DFT results

formula	symmetry	system	theory	remark	workfunction [eV]
Ta3W2C5	Immm, #71	(001)-oriented surface, slab thickness = 15.5 Å	BEEF-vdW	-	4.82
ScCoGe	-	slab cut parallel to the (10-10) plane, ≈11-Å-thick layer, indices in the ordered crystal's lattice basis	r²SCAN	-	3.66
PdNi6	R-3m	(11-20) surface, 5.0 Å film	r²SCAN	-	4.45
BeP2	C2/c	(001) surface, 3.7 Å film	WC	-	4.13
La3PSe2	C2/m	(010) surface, 6.4 Å film	HSE06	doubtful	2.57
Sr3RhN3	P6_3/m, #176	(0001)-oriented surface, slab thickness = 10.5 Å	GGA-PBEsol	-	2.89
Hf2NbMoC4	R3m, #160	(11-20)-oriented surface, slab thickness = 8.0 Å	r2SCAN+D3(BJ)+SOC	-	3.66
Rh2AsSb	P21/c	(001) surface, 14.4 Å film	HSE06	-	4.85
Ta2Te3	C2/m, #12	2D form, layer count 1	HISS	-	4.97
MnCu2In	Fm-3m	(110) surface, 8.6 Å film	r2SCAN+rVV10	-	4.47
La2Ni	C2/m	(110) surface, 10.5 Å film	HSE06	-	2.69
Co2Pd2Ni	I4mm	(110) surface, 3.7 Å film	HSE06	-	4.53